First-principles data

Formula & Space group & System & Theory & Cu–O nearest-neighbour bond length for charge -1 [Å] & Cu displacement from the ideal lattice site, charge state -1 [Å] & Cu–O nearest-neighbour bond length for charge -2 [Å] & Cu displacement from the ideal lattice site, charge state -2 [Å] \\
\hline
Dy2O3 & Ia-3 & Cu on Dy's site, on the 8a site with 6 O neighbours at a mean 2.28 Å & DFT-HSE06 & 2.08 & 0.00 & 1.87 & 1.09 \\